First-principles data

r²SCAN+D3(BJ) gives BaSrAs4F16 (C2/m) an average distance from Ba to its 14 nearest neighbors of 3.125 Å and an average distance from Sr to its 14 nearest neighbors of 2.998 Å.